Relaxed structures from a DFT study of Be on Mg's site in Mg3CdTe4 (P-43m)

They can include metastable forms and reference structures, such as a clean host or a free molecule. Learned potentials proposed many of the starting structures, and made any amorphous part.

A periodic cell (BeCd6Mg17Te24), relaxed in r2SCAN+rVV10 with forces of up to 0.13 eV/Å left:
48
Lattice="6.4584 -6.4584 6.4584 6.4584 -6.4584 -6.4584 6.4584 12.9167 0" pbc="T T T"
Cd 6.469 -6.39 -6.386
Te 11.296 -1.652 -4.818
Te 8.077 1.636 -4.801
Te 11.302 4.817 -4.806
Te 7.935 -4.661 -4.647
Mg 9.63 -6.413 -3.22
Be 6.464 -3.229 -3.228
Mg 9.633 -0.066 -3.232
Mg 12.945 3.198 -3.226
Mg 9.755 6.519 -3.23
Te 4.995 -4.651 -1.8
Te 7.932 -1.809 -1.801
Te 11.259 1.594 -1.658
Te 8.123 4.856 -1.662
Te 8.13 -8.127 -1.607
Te 11.298 -4.876 -1.594
Te 14.556 -1.652 -1.646
Te 1.622 -1.591 -1.598
Te 4.791 1.654 -1.605
Cd 6.472 -6.393 -0.085
Mg 3.29 -3.22 -0.063
Mg 9.629 -3.248 -0.062
Cd 6.447 -0.079 -0.081
Mg 16.147 -3.234 0.014
Cd 12.921 -0.004 -0.002
Mg 9.686 3.224 -0.017
Cd 6.464 6.455 -0.009
Mg 9.756 -9.687 0.066
Cd 12.914 -6.532 0.074
Mg 3.169 3.223 0.062
Te 8.122 -4.857 1.642
Te 11.244 -1.653 1.587
Te 4.792 -1.609 1.645
Te 8.075 1.586 1.573
Te 14.549 1.644 1.646
Te 11.297 4.865 1.57
Te 8.137 8.099 1.591
Te 11.447 -8.259 1.817
Mg 9.745 -6.508 3.236
Mg 6.461 -3.23 3.213
Mg 12.89 -3.208 3.236
Mg 9.684 -0.003 3.21
Mg 6.464 3.177 3.227
Mg 12.911 3.274 3.224
Mg 9.697 6.453 3.219
Te 4.83 -4.82 4.825
Te 8.095 -1.639 4.824
Te 11.278 1.641 4.809

A periodic cell (BeCd6Mg17Te24, charge +2), relaxed in r2SCAN+rVV10 with forces of up to 0.19 eV/Å left:
48
Lattice="6.4584 -6.4584 6.4584 6.4584 -6.4584 -6.4584 6.4584 12.9167 0" pbc="T T T"
Te 8.07 1.599 -4.741
Te 11.259 4.794 -4.734
Te 8.14 -4.258 -4.241
Mg 9.8 -0.048 -3.383
Mg 9.662 6.541 -3.26
Be 6.061 -3.219 -3.206
Mg 12.939 3.156 -3.211
Mg 9.708 -6.462 -3.025
Te 8.176 -2.248 -2.232
Te 11.245 -11.188 -1.657
Te 4.862 -4.693 -1.74
Te 11.25 1.563 -1.655
Te 8.117 4.857 -1.694
Te 11.473 -4.924 -1.586
Te 14.642 -1.612 -1.59
Te 4.733 1.694 -1.635
Te 14.52 4.8 -1.594
Cd 6.415 -6.411 -0.069
Mg 9.714 3.27 -0.082
Cd 6.532 6.519 -0.084
Mg 9.774 -3.417 -0.039
Mg 3.218 -3.203 -0.034
Cd 12.906 -0.039 -0.028
Mg 3.284 3.408 0.04
Cd 12.977 -6.582 0.146
Mg 16.122 -3.284 0.064
Mg 16.107 3.229 0.078
Cd 6.083 0.424 0.396
Te 8.068 -4.83 1.599
Te 11.225 -1.673 1.559
Te 8.206 1.642 1.624
Te 14.481 1.626 1.615
Te 5.039 4.815 1.615
Te 11.265 4.876 1.579
Te 8.12 8.123 1.593
Te 4.745 -1.609 1.68
Te 11.312 -8.201 1.788
Mg 9.645 -6.452 3.217
Mg 6.502 -3.203 3.216
Mg 12.895 -3.174 3.221
Mg 9.737 -0.037 3.245
Mg 12.863 3.24 3.173
Mg 9.676 6.486 3.189
Mg 6.607 3.221 3.295
Te 8.099 -1.63 4.835
Te 11.267 1.658 4.825
Te 14.53 4.83 4.801
Cd 12.466 6.104 6.106

A periodic cell (BeCd12Mg35Te48), relaxed in r2SCAN+rVV10:
96
Lattice="6.4584 12.9167 6.4584 6.4584 6.4584 -12.9167 -6.4584 12.9167 -6.4584" pbc="T T T"
Te 1.471 21.163 -17.58
Mg 3.172 19.427 -16.146
Te 1.637 17.729 -14.556
Te 4.786 27.431 -14.554
Te 4.848 14.509 -14.514
Cd 0.014 19.444 -12.99
Mg 3.177 22.607 -12.972
Mg 3.29 9.683 -12.853
Mg 3.235 16.134 -12.914
Mg -3.212 16.155 -12.927
Cd 6.455 25.828 -12.917
Cd 6.451 6.525 -12.846
Cd 6.466 12.85 -12.845
Te 1.659 14.515 -11.268
Te 8.095 14.554 -11.267
Te 4.822 17.744 -11.282
Te -1.603 17.778 -11.33
Te 1.636 21.019 -11.281
Te 4.801 24.181 -11.311
Te 8.096 27.453 -11.273
Te 4.989 11.121 -11.122
Mg 3.293 6.511 -9.689
Be 6.461 9.687 -9.684
Mg -3.241 12.92 -9.672
Mg 3.283 12.856 -9.691
Mg 9.63 12.858 -9.68
Mg -0.007 16.144 -9.697
Mg 6.46 16.158 -9.684
Mg 3.227 19.38 -9.687
Mg 9.69 19.379 -9.681
Mg 6.462 22.614 -9.682
Mg 3.22 25.822 -9.704
Mg 6.458 29.051 -9.689
Te 4.985 8.248 -8.255
Te 7.931 11.122 -8.247
Te 1.628 11.281 -8.093
Te -1.67 14.572 -8.064
Te 4.821 14.555 -8.106
Te 1.628 17.742 -8.091
Te 8.096 17.747 -8.086
Te 4.822 21.017 -8.088
Te 1.632 24.196 -8.092
Te 8.128 24.18 -8.055
Te 4.821 27.451 -8.104
Cd 0.011 6.461 -6.473
Mg 3.285 9.683 -6.518
Cd 6.447 12.85 -6.532
Cd -0.006 12.919 -6.459
Mg 3.233 16.147 -6.461
Mg 9.681 16.138 -6.456
Cd 6.464 19.385 -6.455
Cd 6.461 25.825 -6.458
Mg -3.239 9.694 -6.447
Mg -3.289 16.145 -6.397
Cd -0.006 19.376 -6.447
Mg 3.222 22.605 -6.45
Te 1.665 8.104 -4.86
Te 8.078 14.502 -4.873
Te -1.663 11.31 -4.806
Te 4.825 11.273 -4.828
Te 1.641 14.549 -4.827
Te -1.635 17.735 -4.814
Te 4.832 17.743 -4.824
Te 11.28 17.729 -4.819
Te 1.627 21.019 -4.804
Te 8.095 21.012 -4.814
Te 4.815 24.203 -4.815
Mg 6.489 16.142 -3.252
Mg 0.008 3.231 -3.235
Mg -3.217 6.447 -3.217
Mg 3.238 6.453 -3.242
Mg -0.004 9.675 -3.232
Mg 6.454 9.683 -3.225
Mg 3.235 12.912 -3.232
Mg 0.008 16.142 -3.231
Mg 3.231 19.373 -3.229
Mg -0.014 22.607 -3.195
Mg 6.452 22.605 -3.228
Te 8.133 17.768 -1.658
Te 1.64 4.821 -1.638
Te 4.818 8.09 -1.633
Te 1.635 11.277 -1.636
Te -1.634 14.554 -1.641
Te 4.839 14.559 -1.647
Te 1.638 17.738 -1.634
Te 4.814 21.018 -1.633
Te 1.609 24.236 -1.585
Mg 3.23 9.685 0.009
Cd 0 12.922 -0.002
Cd 6.462 12.92 0.001
Mg 3.239 16.144 -0.004
Te 4.829 11.286 1.641
Te 1.64 14.557 1.637
Te 8.105 14.56 1.626
Te 4.838 17.744 1.626
Te 4.828 14.563 4.823

A periodic cell (BeCd12Mg35Te48, charge +2), relaxed in r2SCAN+rVV10:
96
Lattice="6.4584 12.9167 6.4584 6.4584 6.4584 -12.9167 -6.4584 12.9167 -6.4584" pbc="T T T"
Te 1.716 21.586 -17.123
Mg 3.266 12.907 -16.096
Mg 0.055 16.1 -16.093
Mg 3.305 19.372 -15.942
Te 1.722 23.578 -15.128
Te 4.855 14.507 -14.469
Te 1.638 17.732 -14.494
Te 4.821 27.405 -14.539
Cd 0.016 12.917 -12.886
Mg -3.203 16.148 -12.903
Mg 3.256 16.116 -12.863
Cd -0.009 19.41 -12.923
Mg 3.333 22.419 -12.916
Mg 3.2 9.701 -12.842
Cd 6.48 12.861 -12.822
Te -1.623 17.766 -11.282
Te 1.64 21.005 -11.276
Te 4.812 24.168 -11.34
Te 1.645 14.535 -11.231
Te 8.119 14.527 -11.238
Te 4.858 17.716 -11.244
Te 8.117 27.444 -11.24
Te 4.883 11.173 -11.13
Mg 3.211 6.514 -9.674
Mg -0.017 9.701 -9.66
Mg -3.213 12.953 -9.68
Mg -0.02 16.142 -9.66
Mg 6.531 16.175 -9.655
Mg 3.266 19.374 -9.681
Mg 6.478 22.611 -9.683
Mg 3.289 25.764 -9.651
Be 6.061 9.681 -9.65
Mg 3.198 12.87 -9.644
Mg 0.055 22.599 -9.64
Te 4.877 8.202 -8.167
Te 4.816 14.579 -8.131
Te 1.66 17.735 -8.119
Te 8.148 17.767 -8.06
Te 4.846 21.019 -8.096
Te 11.279 21.093 -8.079
Te 1.664 24.195 -8.061
Te 8.108 24.199 -8.059
Te 4.837 27.455 -8.079
Te 1.587 11.301 -8.048
Te -1.679 14.568 -8.007
Cd 12.553 19.038 -6.786
Mg 3.196 9.703 -6.478
Mg 9.717 16.133 -6.474
Cd 0.115 19.444 -6.503
Cd 6.46 19.382 -6.455
Cd 0.015 6.481 -6.435
Mg -3.213 9.671 -6.388
Cd -0.013 12.94 -6.388
Mg 3.226 16.192 -6.441
Mg -3.138 16.305 -6.412
Mg 3.278 22.614 -6.441
Cd 6.092 13.293 -6.071
Te 1.65 8.118 -4.804
Te 4.824 11.221 -4.789
Te -1.678 11.327 -4.758
Te 1.709 14.526 -4.81
Te 8.177 14.545 -4.781
Te 4.873 17.723 -4.81
Te -1.431 17.759 -4.828
Te 1.707 21.017 -4.8
Te 8.066 21.02 -4.799
Te 4.832 24.223 -4.792
Te 11.283 17.714 -4.739
Mg -3.114 19.341 -3.355
Mg 0.059 3.253 -3.241
Mg 3.242 6.474 -3.216
Mg -0.017 9.673 -3.185
Mg 3.239 12.896 -3.158
Mg 0.14 16.136 -3.187
Mg 6.518 16.18 -3.183
Mg 3.292 19.375 -3.208
Mg 0.019 22.552 -3.238
Te 1.65 4.834 -1.592
Te 4.85 8.094 -1.627
Te 1.673 11.223 -1.605
Te -1.435 14.496 -1.584
Te 4.874 14.549 -1.635
Te 1.719 17.75 -1.597
Te 8.14 17.782 -1.599
Te 4.832 21.032 -1.594
Te 1.676 24.176 -1.621
Mg 3.278 9.666 0.036
Cd 6.482 12.914 0.016
Mg 3.304 16.145 0.026
Cd 0.055 19.354 0.018
Cd 0.123 12.832 0.104
Te 8.114 14.558 1.641
Te 4.858 11.28 1.67
Te 1.687 14.576 1.661
Te 4.863 17.757 1.667
Mg 3.252 12.932 3.225

A periodic cell (BeCd6Mg17Te24, charge +2), relaxed in HSE06:
48
Lattice="6.4584 -6.4584 6.4584 6.4584 -6.4584 -6.4584 6.4584 12.9167 0" pbc="T T T"
Te 8.071 1.598 -4.746
Te 11.258 4.793 -4.739
Te 8.158 -4.233 -4.215
Mg 9.799 -0.047 -3.383
Mg 9.663 6.538 -3.258
Be 6.06 -3.218 -3.204
Mg 12.94 3.162 -3.209
Mg 9.712 -6.458 -3.021
Te 8.188 -2.268 -2.249
Te 11.242 -11.189 -1.662
Te 4.866 -4.688 -1.743
Te 11.252 1.562 -1.658
Te 8.114 4.853 -1.693
Te 11.469 -4.916 -1.585
Te 14.636 -1.615 -1.59
Te 4.73 1.694 -1.633
Te 14.521 4.807 -1.593
Cd 6.416 -6.41 -0.064
Mg 9.715 3.269 -0.083
Cd 6.53 6.517 -0.081
Mg 9.773 -3.418 -0.035
Mg 3.218 -3.199 -0.035
Cd 12.905 -0.04 -0.025
Mg 3.285 3.409 0.041
Cd 12.974 -6.578 0.141
Mg 16.123 -3.284 0.061
Mg 16.106 3.231 0.075
Cd 6.08 0.426 0.399
Te 8.07 -4.831 1.6
Te 11.225 -1.676 1.562
Te 8.205 1.641 1.624
Te 14.485 1.627 1.616
Te 5.031 4.815 1.617
Te 11.264 4.876 1.579
Te 8.12 8.126 1.594
Te 4.745 -1.608 1.685
Te 11.318 -8.206 1.789
Mg 9.648 -6.453 3.216
Mg 6.501 -3.204 3.215
Mg 12.895 -3.181 3.22
Mg 9.734 -0.041 3.247
Mg 12.861 3.236 3.171
Mg 9.672 6.485 3.189
Mg 6.604 3.223 3.29
Te 8.096 -1.634 4.839
Te 11.268 1.655 4.824
Te 14.528 4.828 4.792
Cd 12.464 6.1 6.097

A periodic cell (BeCd6Mg17Te24), relaxed in HSE06:
48
Lattice="6.4584 -6.4584 6.4584 6.4584 -6.4584 -6.4584 6.4584 12.9167 0" pbc="T T T"
Cd 6.469 -6.39 -6.386
Te 11.296 -1.652 -4.818
Te 8.077 1.636 -4.801
Te 11.302 4.817 -4.806
Te 7.935 -4.661 -4.647
Mg 9.63 -6.413 -3.22
Be 6.464 -3.229 -3.228
Mg 9.633 -0.066 -3.232
Mg 12.945 3.198 -3.226
Mg 9.755 6.519 -3.23
Te 4.995 -4.651 -1.8
Te 7.932 -1.809 -1.801
Te 11.259 1.594 -1.658
Te 8.123 4.856 -1.662
Te 8.13 -8.127 -1.607
Te 11.298 -4.876 -1.594
Te 14.556 -1.652 -1.646
Te 1.622 -1.591 -1.598
Te 4.791 1.654 -1.605
Cd 6.472 -6.393 -0.085
Mg 3.29 -3.22 -0.063
Mg 9.629 -3.248 -0.062
Cd 6.447 -0.079 -0.081
Mg 16.147 -3.234 0.014
Cd 12.921 -0.004 -0.002
Mg 9.686 3.224 -0.017
Cd 6.464 6.455 -0.009
Mg 9.756 -9.687 0.066
Cd 12.914 -6.532 0.074
Mg 3.169 3.223 0.062
Te 8.122 -4.857 1.642
Te 11.244 -1.653 1.587
Te 4.792 -1.609 1.645
Te 8.075 1.586 1.573
Te 14.549 1.644 1.646
Te 11.297 4.865 1.57
Te 8.137 8.099 1.591
Te 11.447 -8.259 1.817
Mg 9.745 -6.508 3.236
Mg 6.461 -3.23 3.213
Mg 12.89 -3.208 3.236
Mg 9.684 -0.003 3.21
Mg 6.464 3.177 3.227
Mg 12.911 3.274 3.224
Mg 9.697 6.453 3.219
Te 4.83 -4.82 4.825
Te 8.095 -1.639 4.824
Te 11.278 1.641 4.809

A periodic cell (BeCd6Mg17Te24, charge +2), relaxed in DD-RSH-CAM:
48
Lattice="6.4584 -6.4584 6.4584 6.4584 -6.4584 -6.4584 6.4584 12.9167 0" pbc="T T T"
Te 8.075 1.602 -4.744
Te 11.254 4.789 -4.736
Te 8.163 -4.229 -4.211
Mg 9.8 -0.044 -3.382
Mg 9.663 6.535 -3.258
Be 6.055 -3.218 -3.204
Mg 12.939 3.163 -3.209
Mg 9.713 -6.46 -3.021
Te 8.192 -2.272 -2.253
Te 11.237 -11.186 -1.666
Te 4.859 -4.687 -1.744
Te 11.249 1.567 -1.662
Te 8.117 4.848 -1.696
Te 11.464 -4.91 -1.591
Te 14.641 -1.618 -1.593
Te 4.727 1.698 -1.636
Te 14.526 4.803 -1.597
Cd 6.416 -6.412 -0.061
Mg 9.715 3.267 -0.082
Cd 6.53 6.517 -0.08
Mg 9.773 -3.417 -0.033
Mg 3.217 -3.198 -0.034
Cd 12.905 -0.039 -0.024
Mg 3.285 3.409 0.039
Cd 12.974 -6.576 0.137
Mg 16.123 -3.284 0.061
Mg 16.107 3.23 0.074
Cd 6.085 0.422 0.394
Te 8.074 -4.827 1.605
Te 11.222 -1.68 1.567
Te 8.208 1.646 1.627
Te 14.49 1.631 1.62
Te 5.025 4.81 1.621
Te 11.26 4.87 1.585
Te 8.123 8.131 1.599
Te 4.742 -1.612 1.688
Te 11.312 -8.207 1.79
Mg 9.647 -6.453 3.218
Mg 6.5 -3.204 3.216
Mg 12.895 -3.182 3.22
Mg 9.733 -0.039 3.246
Mg 12.862 3.235 3.171
Mg 9.671 6.486 3.188
Mg 6.606 3.224 3.29
Te 8.101 -1.637 4.833
Te 11.264 1.659 4.82
Te 14.532 4.823 4.788
Cd 12.467 6.102 6.099

A periodic cell (BeCd6Mg17Te24), relaxed in DD-RSH-CAM:
48
Lattice="6.4584 -6.4584 6.4584 6.4584 -6.4584 -6.4584 6.4584 12.9167 0" pbc="T T T"
Cd 6.47 -6.39 -6.386
Te 11.289 -1.655 -4.813
Te 8.083 1.639 -4.796
Te 11.299 4.812 -4.8
Te 7.938 -4.656 -4.64
Mg 9.63 -6.414 -3.221
Be 6.461 -3.23 -3.227
Mg 9.633 -0.066 -3.229
Mg 12.946 3.199 -3.225
Mg 9.755 6.52 -3.231
Te 4.99 -4.649 -1.804
Te 7.935 -1.816 -1.805
Te 14.562 -1.655 -1.652
Te 11.256 1.6 -1.662
Te 8.129 4.853 -1.668
Te 8.135 -8.128 -1.611
Te 11.293 -4.873 -1.6
Te 1.627 -1.593 -1.602
Te 4.786 1.657 -1.611
Cd 6.472 -6.393 -0.084
Mg 3.29 -3.22 -0.063
Mg 9.628 -3.249 -0.062
Cd 6.448 -0.079 -0.082
Mg 16.148 -3.233 0.014
Cd 12.921 -0.004 -0.003
Mg 9.687 3.225 -0.017
Cd 6.464 6.455 -0.011
Mg 9.757 -9.687 0.066
Cd 12.914 -6.531 0.072
Mg 3.169 3.222 0.062
Te 8.125 -4.852 1.648
Te 11.238 -1.656 1.592
Te 4.789 -1.614 1.648
Te 8.081 1.589 1.578
Te 14.552 1.649 1.649
Te 11.293 4.86 1.577
Te 8.14 8.103 1.594
Te 11.444 -8.264 1.82
Mg 9.745 -6.509 3.235
Mg 6.459 -3.231 3.214
Mg 12.89 -3.208 3.235
Mg 9.684 -0.002 3.213
Mg 6.464 3.176 3.226
Mg 12.913 3.275 3.225
Mg 9.697 6.454 3.217
Te 4.825 -4.818 4.822
Te 8.098 -1.646 4.819
Te 11.276 1.647 4.805
